Simulation summary

At the RPBE level, KBaB5O9 (P21/c) shows a theoretical min. direct gap of 5.01 eV.